DFT results

* Pca2₁ Hf0.5Zr0.5O2 with 6.25% Gd on cation sites, compensated by vacancies on 1.56% of O sites, ε = +2% (biaxial), (001) film, Hf15Zr15Gd2O63 SQS supercell, uniform P reversal, spacer and polar layers trading places: r2SCAN+rVV10 (remark: not checked against measurements) energy of the reversed state relative to the start, with the dopants left in place 10.8 meV per formula unit, spontaneous polarization (half the charge switched along c) 40.9 μC/cm²
* N2H4 on Me-amd-precovered Rh(111) (2.5 Me-amd/nm²), 1.57 nm² cell, Me-amd: N,N'-dimethylacetamidinate: r2SCAN+rVV10//rev-vdW-DF2 (remark: the same calculation in rev-vdW-DF2 missed its lab check on clean surfaces; the slab's lower magnetic state isn't used; the clean surface's cell may differ in width) change in adsorption energy from the clean surface (positive if weaker) 0.28 eV